First-principles data

Cr3Si-type Nb3Sb (211)
functional: r2SCAN
work function: 3.80 eV